{"formula": "VTiBr₆", "sg": "#162", "case": "same cell size and shape as HfVBr₆", "xc": "LDA", "largest on-site spin moment [Bohr magnetons]": 2.093}
{"formula": "AlIn₃P₂As₂", "sg": "#38", "xc": "PET-MAD-S 1.6 (machine-learned potential)", "formation enthalpy [eV per atom]": -0.43}